DFT results

* 4H-carborundum, carbon–oxygen complex (C_i–O_i), 4H structure, net charge +2, Cs-symmetric geometry: r²SCAN (remark: further local modes may be missing) average distance between the defect C atom and 2 neighboring C atoms 1.409 Å, O–C bond length at the defect 1.462 Å, net spin magnetic moment 0 Bohr magnetons